[HSE06] Pb2GeTe3 [No. 71], fixed Sn2GeTe3 cell: calculated energy gap = 0.76 eV
[MACE-MPA-0+D3(BJ) (machine-learned potential)] TiGeO4 [No. 82], +0.75% (001) biaxial strain: strain energy = 0.158 meV per atom, mean in-plane stress (negative in compression) = 0.173 GPa